gas-phase reaction LaF2 → LaF + F / PBE0-D3(BJ) / r(La-F), leaving ligand, reactant geometry 2.058 Å / total Mayer-Wiberg bond order to the leaving ligand 0.97 / relaxed stretching force constant of the bond being broken 284 N/m / q_Bader(LG), reactant (LG = leaving group) -0.75 e / electronic dissociation energy to frozen fragments 645 kJ mol⁻¹